First-principles data

With r2SCAN+rVV10, we obtain for CoRhZrTe₆ (cobalt rhodium zirconium telluride) (C2/m) a crystal density of 7.26 g/cm^3, an energy above the convex hull of competing phases of 44 meV atom⁻¹, a crystal binding energy relative to isolated atoms of 4.07 eV per atom and a DOS at the Fermi level of 0.39 per eV per atom.
Calculations on ScAg₃GaBi₃ intermetallic (R3m) with r2SCAN+rVV10 yield a crystal density of 8.72 g/cm^3, an energy above the convex hull of competing phases of 226 meV atom⁻¹, a crystal binding energy relative to isolated atoms of 3.06 eV per atom and a DOS at the Fermi level of 0.21 per eV per atom.
Calculations on BaTi(BO₃)₂ (R-3c) with r2SCAN+rVV10 yield a crystal density of 4.24 g/cm^3, an energy above the convex hull of competing phases of 7 meV atom⁻¹ and a crystal binding energy relative to isolated atoms of 6.78 eV per atom.
Calculations on FeNiSi (Pnma) with PBEsol yield a crystal density of 7.31 g/cm^3, an energy above the convex hull of competing phases of 65 meV atom⁻¹ and a DOS at the Fermi level of 0.71 per eV per atom.
Calculations on LiAgGeO₂ (Cm) with r2SCAN yield a crystal density of 6.42 g/cm^3, an energy above the convex hull of competing phases of 48 meV atom⁻¹, a crystal binding energy relative to isolated atoms of 4.31 eV per atom and a DOS at the Fermi level of 0.07 per eV per atom.
Calculations on YRh₂Pt₅Al₄ intermetallic (I4/mmm) with r2SCAN yield a crystal density of 12.75 g/cm^3, an energy above the convex hull of competing phases of 6 meV atom⁻¹, a crystal binding energy relative to isolated atoms of 5.96 eV per atom and a DOS at the Fermi level of 0.17 per eV per atom.
With r2SCAN, we obtain for Y₃NiHfN₅ (yttrium nickel hafnium nitride) (C2/m) a crystal density of 7.44 g/cm^3 and a crystal binding energy relative to isolated atoms of 6.30 eV per atom.
With r2SCAN, we obtain for NbRuIn₂Sn₃ intermetallic (P4₂/mcm) a crystal density of 8.47 g/cm^3, an energy above the convex hull of competing phases of 274 meV atom⁻¹, a crystal binding energy relative to isolated atoms of 3.80 eV per atom and a DOS at the Fermi level of 0.60 per eV per atom.
With r2SCAN, we obtain for Hf₂SiN₄ (P-3m1) a crystal density of 8.64 g/cm^3, an energy above the convex hull of competing phases of 147 meV atom⁻¹ and a crystal binding energy relative to isolated atoms of 6.75 eV per atom.
With r2SCAN+rVV10, we obtain for CsCe(BO3)(CO3) (Cc) a crystal density of 4.29 g/cm^3 and a crystal binding energy relative to isolated atoms of 6.15 eV per atom.
With r2SCAN, we obtain for TiZnSn6 (P3) a crystal density of 5.76 g/cm^3, an energy above the convex hull of competing phases of 63 meV atom⁻¹, a crystal binding energy relative to isolated atoms of 3.26 eV per atom and a DOS at the Fermi level of 0.14 per eV per atom.
Calculations on CuZr₂N₃ (copper zirconium nitride) (P2/c) with r2SCAN yield a crystal density of 6.15 g/cm^3, an energy above the convex hull of competing phases of 104 meV atom⁻¹ and a crystal binding energy relative to isolated atoms of 6.24 eV per atom.